DFT results

Crystal, Symmetry, Method, Computed E_g [eV]
Ag2InAlSe4, I-4, HSE06+D3, 1.70
LaCuSe2, P21/c, HSE06 hybrid DFT, 1.70
FeNi, Fd-3m, r2SCAN meta-GGA, 0.00
Hf2IrN2, I4/mmm, DFT (PBEsol), 0.00